Calculated properties

| crystal | space group | method | remark | conduction-band effective mass [mₑ] |
|---|---|---|---|---|
| KNaMg₂Bi₂ | P4mm, no. 99 | r²SCAN | - | 0.08 |
| Na₃TeO₃F₃ | R3, no. 146 | MS0 | - | 0.72 |
| Sr₄TiSnO₈ | C2/m, no. 12 | SG4 | doubtful | 2.19 |
| Cs₂O₈IBr | I-4m2, no. 119 | SG4 | - | 0.84 |
| AuSbSe2 | R-3m | LDA | doubtful | 0.20 |
| LiGeNO | Pmmn | SCAN+rVV10 | doubtful: the cell isn't fully relaxed | 0.33 |
| BaSr₃Cl₄I₄ | I4mm, no. 107 | LDA | doubtful | 0.64 |
| Be3Cd3SeTe5 | P3m1 | LDA | - | 0.19 |
| gallium niobate | Cmcm, no. 63 | GGA-PBEsol | doubtful | 0.78 |
| CaSiF6 | Fm-3m | r2SCAN+rVV10+SOC | - | 0.63 |
| CaAg₂Se₂ | I4/mmm, no. 139 | MS0 | - | 0.13 |
| Ca₂SnS₃ | P-3m1, no. 164 | GGA-PBEsol | doubtful | 0.31 |
| In₄GaP₄As | I-4m2, no. 119 | r2SCAN+D3(BJ)-ATM | - | 0.07 |
| Ag₂Cu₂TiS₄ | I-42m, no. 121 | r2SCAN+SOC | - | 1.20 |
| ScAgS₂ | R-3m, no. 166 | optB86b-vdW | - | 0.38 |
| RbMg₄Sb₃ | R-3m, no. 166 | AK13 | - | 0.39 |
| Ag₂HgGeS₃Se | Cm, no. 8 | HLE16 | - | 0.21 |
| MgNa₂SiSe₄ | I-42m, no. 121 | HISS+SOC | - | 0.26 |
| Mg₇S₃Te₄ | Imm2, no. 44 | BLYP | - | 0.23 |
| MgMoO4 | C2/c | r²SCAN | - | 4.38 |
| ZnGa₄P₄S | R3m, no. 160 | r2SCAN+D3(BJ)-ATM | - | 0.33 |
| HgMgC₄N₄S₄ | I-4, no. 82 | vdW-DF3-opt1 | doubtful: it relaxed to a cell whose proportions differ from the given one's by over 8% | 1.47 |
| RbLi₂As | Fm-3m, no. 225 | GGA-PBEsol | - | 0.15 |
| NaInAs₂O₇ | C2, no. 5 | GGA-PBEsol | - | 0.34 |